Calculated properties

Compound & Space group & System & Theory & Remark & Result \\
\hline
Heusler ZrAu2In & - & Zr_In (q = 0), cell size N_atoms = 32 & DFT-r2SCAN & - & density of states N(E) averaged over approximately EF ± 0.4 eV 0.394 states/eV per atom \\
tetragonal TiPt2Cu & I4/mmm & Ta_Ti, Ta doping level: 20% & DFT-r2SCAN & - & density of states N(E) averaged over approximately EF ± 0.4 eV 0.374 states/eV per atom \\
cubic VNi7 & Fm-3m & v_Ni (q = 0) (next to 12 Ni), cell size N_atoms = 32 & r2SCAN+rVV10 & doubtful & density of states N(E) averaged over approximately EF ± 0.4 eV 0.937 states/eV per atom; near-EF spin polarization -64.86 %; total spin moment per cell 9.348 Bohr magnetons; highest spin moment of any atom 1.041 Bohr magnetons \\
La2NiAu3Ge4 & P-4m2 & neutral Ge vacancy (site 1 of 3), 30-atom cell & DFT-r2SCAN & - & density of states N(E) averaged over approximately EF ± 0.4 eV 0.490 states/eV per atom \\
Hf4NiSi & I422 & - & DFT-PBEsol & - & density of states N(E) averaged over approximately EF ± 0.4 eV 1.049 states/eV per atom \\
rhombohedral ordered Ta0.2Nb0.8C & R-3m & V_Nb (q = 0) (site 2 of 2), cell size N_atoms = 40 & DFT-PBEsol & - & density of states N(E) averaged over approximately EF ± 0.4 eV 0.326 states/eV per atom \\
tetragonal U2Co2Al & P4/mbm & - & GAM & - & density of states N(E) averaged over approximately EF ± 0.4 eV 2.522 states/eV per atom \\
tetragonal YZr2Pt9 & P4/mmm & Nb_Zr, 1 of 4 replaced & DFT-PBEsol & - & density of states N(E) averaged over approximately EF ± 0.4 eV 0.263 states/eV per atom \\
Sr2Au3AgAl4 & C222 & - & DFT-PBEsol & - & density of states N(E) averaged over approximately EF ± 0.4 eV 0.474 states/eV per atom \\
Zr3AlC2 MAX phase & - & Cl_C, 1 of 12 replaced & DFT-r2SCAN & - & density of states N(E) averaged over approximately EF ± 0.4 eV 0.325 states/eV per atom \\
tetragonal Hf3Si2 & P4/mbm & Pd_Si, 1 of 12 replaced & r2SCAN+SOC & - & density of states N(E) averaged over approximately EF ± 0.4 eV 0.665 states/eV per atom \\
Sc2Cu2In & P4/mbm & - & r2SCAN+SOC & doubtful: the k-mesh, or the interpolation on it, may be too coarse & density of states N(E) averaged over approximately EF ± 0.4 eV 0.650 states/eV per atom \\
Hf6NiTe2 & P31m & P substituting for Te, 1 in 6 & optB88-vdW & - & density of states N(E) averaged over approximately EF ± 0.4 eV 0.633 states/eV per atom \\
trigonal Mg2Ga & P31c & In_Ga (site 1 of 2), 1 of 18 replaced & DFT-r2SCAN & - & density of states N(E) averaged over approximately EF ± 0.4 eV 0.311 states/eV per atom \\
Ru3Ir2 & P-6m2 & - & DFT-PBEsol & - & density of states N(E) averaged over approximately EF ± 0.4 eV 0.879 states/eV per atom \\
Y2Ni4CuP3 & P-4m2 & neutral Cu vacancy, 40-atom cell & DFT-HSE06 & - & density of states N(E) averaged over approximately EF ± 0.4 eV 0.316 states/eV per atom \\